DFT results

Hg₄Br₅ClI₂ in No. 42 was studied in rVV10 (remark: doubtful: the cell and its end members may not have kept one structure), where its mixing enthalpy with respect to Pmm2 Hg₂Br₃I and Pmm2 Hg₂Cl₃I equals 1.399 meV/atom.
Within rVV10, Hg4BrCl5I2 in Fmm2 (remark: doubtful: the cell and its end members may not have kept one structure) is found to have a mixing enthalpy with respect to Pmm2 Hg₂Br₃I and Pmm2 Hg₂Cl₃I of 4.181 meV/atom.